DFT results

[harmonic transition-state theory on rev-vdW-DF2] the reaction CH3C(CH2)N* → CH3CCH2* + N* on Al-terminated θ-CuAl2(001) (remark: this method missed its lab check on barriers): log₁₀ of the forward rate constant kf (s⁻¹) at 200 °C = 1.6, log₁₀ of the forward rate constant kf (s⁻¹) at 300 °C = 3.5, log₁₀ of the forward rate constant kf (s⁻¹) at 400 °C = 4.9, log10(k_rev/s⁻¹) at 300 °C, per site at unit coverages = -0.6